Computed values

compound, space group, case, observed, theory, remark, result
Au5Cu, Cmmm, "(010) surface, 12.2 Å film", -, HSE12s, doubtful, density of states within about 0.2 eV of the Fermi energy 0.211 states/eV per atom
LaFeRuGe2, I-4m2, -, -, DFT-r2SCAN, -, density of states within about 0.4 eV of the Fermi energy 0.703 states/eV per atom
Cd4SSe2Te, I-42m, "(100) face, 15.3 Å film", -, DFT-HSE06, doubtful: the cell's symmetry or starting geometry may have kept it from a lower structure, conduction band minimum below the vacuum level 4.0 eV
Ga2In6Se7Te, -, "neutral Te-on-Ga antisite defect (Te_Ga) (next to 1 In, 1 Se and 2 Te) in a sheet, 32-atom cell", -, DFT-PBEsol, -, ionization potential (IP) 5.2 eV
C2N2H5Cl, Cmc21, -, -, GW (G0W0@r2SCAN), -, theoretical band-gap energy 9.0 eV
HW, P-3m1, "W-site Ta (Ta_W), 1 in 18", -, AM05, doubtful: it includes the strain energy of another functional's geometry, substitution energy E_sub -0.2 eV
InS2Sc, -, "(11-20) slab, about 7 Å thick (on the ordered crystal's own axes)", -, DFT (LDA), -, ionization potential (IP) 5.3 eV
Sr2NH, R-3m, -, -, PET-MAD-S 1.6 (machine-learned potential), -, formation enthalpy -0.8 eV/atom
SSn, P4/nmm, "(001) face, 17.2 Å film", "SSn (Pnma): electron affinity = 3.65 eV (single crystal, 300 K, XPS and IPES)", DFT-r2SCAN, -, conduction band minimum below the vacuum level 3.6 eV
AsAuHLa, P3m1, "(11-20) face, 10.8 Å film", -, DFT-HSE06, -, theoretical band-gap energy 0.4 eV
Cu3Ga2Pd4, -, "(10-10) slab, about 7 Å thick (on the ordered crystal's own axes), with Mn for the outermost Cu", -, HISS, -, workfunction 4.3 eV
YAM (Al2O9Y4), -, "neutral Y vacancy (V_Y) (site 4 of 4), 60-atom cell, from the pure elements", -, WC, doubtful: it includes the strain energy of another functional's geometry, E_f 14.6 eV
ordered Ta0.5Nb0.5Mo, P4/mmm, "Ta-site W (W_Ta), 1 in 8", -, SevenNet-l3i5 (machine-learned potential), -, substitution energy E_sub 0.3 eV
Nb, Im-3m, -, -, HSE12, -, density of states within about 0.4 eV of the Fermi energy 1.104 states/eV per atom
BiGa2P, I-42d, "neutral Bi vacancy (V_Bi), 32-atom cell, from the pure elements", -, DFT-PBEsol, -, E_f 2.3 eV
La6Ni6Au6Sn11Sb, Cmm2, -, -, optB88-vdW, -, density of states within about 0.4 eV of the Fermi energy 0.435 states/eV per atom